bare, unpassivated (001) surface of the C54 polymorph of TiSi₂, surface Ti atom (bonded to H and 8 Si, and to C and Zn of the adsorbate; 0.1 Å above the adsorbate-free surface's top heavy atom; one of 2 alike) beside intact adsorbed ZnEt2, surface concentration Γ = 0.64 nm⁻² by RPBE ΔSCF on r²SCAN+rVV10 geometries (remark: its lab check passed, but had no case like this; the thin slab distorts; the surface is metastable, as it has a lower form) => Ti 2p3/2 chemical shift referenced to the substrate's own Ti 2p3/2 line 0.66 eV
bare TiN(100) surface, surface Ti atom (bonded to 5 N, and to C of the adsorbate; level with the adsorbate-free surface's top heavy atom) beside intact adsorbed hexafluoroacetylacetone (enol), surface concentration Γ = 0.86 nm⁻² by RPBE ΔSCF on r²SCAN+rVV10 geometries (remark: its lab check passed, but had no case like this; at best metastable, as a reacted form is lower) => Ti 2p3/2 chemical shift referenced to the substrate's own Ti 2p3/2 line 0.15 eV